| Compound | Symmetry | Case | Theory | Remark | Pair binding energy (positive when binding is favorable) [eV] |
|---|---|---|---|---|---|
| Cu | Fm-3m | pair of substitutional W and Cl atoms on the Cu sublattice, cell with 108 lattice sites, actual separation 2.47 Å, nominal site separation 2.53 Å, 4 mutual host neighbours | PBEsol on rescaled r2SCAN geometries | the same calculation in r2SCAN missed its lab check on indium's pairs in Cu and Ag | -0.026 |